Calculated properties

The point defect Si_O in glassy Zr18.18Al18.18O63.64 (arithmetic mean over sites) was studied in HSE06 hybrid DFT (remark: this method missed its lab check; a learned potential made the glass), where its E_t − E_V, vertical transition -1 → 0 equals 3.32 eV, its E_CBM − ε_vert(-1→0) equals 1.92 eV, its E_t − E_V, vertical transition -2 → -1 equals 3.05 eV and its E_CBM − ε_vert(-2→-1) equals 2.22 eV.